formula & space group & theory & volume [Å³ per atom] \\
\hline
Li5H4F & C2/m & PET-MAD-S 1.6 (machine-learned potential) & 8 \\